First-principles data

With HSE06+D3(BJ), we obtain for SbAs3O4F4 (P1) (remark: without LO-TO splitting) a highest Γ-point phonon frequency of 819 cm-1. With DFT-PBEsol, we obtain for CuMoRh$_2$ (I4/mmm) a lowest optical-branch frequency at the BZ center (negative for an imaginary mode) of 164.2 cm-1, a phonon-induced electrical resistivity parallel to the basal plane at 300 K of 12.82 uOhm cm, a phonon-induced electrical resistivity in the c direction at 300 K of 11.08 uOhm cm, an electron-phonon mass enhancement parameter λ of 0.320 and a 300 K electron mean free path of 8.275 nm. With PET-OMat-S (machine-learned potential), we obtain for CaCuGa$_2$Pd (I$\bar{4}$m2) (remark: without LO-TO splitting) a highest Γ-point phonon frequency of 214 cm-1. Calculations on Hf2Ti2CN3 (Pmm2) with DFT (r2SCAN) yield a volume per atom of 10.8 Å^3/atom. Calculations on GeMoSi (P3$_2$12) with RPA@r2SCAN yield an E$_{form}$ of -0.24 eV per atom. With HSE12s, we obtain for Al$_2$Fe$_7$ (P$\bar{3}$m1) a theoretical bandgap energy of 0.00 eV. Calculations on B$_3$P$_2$Sb (P3m1) (+1.5% (0001) biaxial strain) with sX-LDA yield a theoretical lowest direct band-gap energy E$_{dir}$ of 1.682 eV. Calculations on Al$_4$AsP$_3$ (Amm2) (-3% (010) biaxial strain) with GFN1-xTB (tight binding) yield a volume per atom of 20.6 Å^3/atom.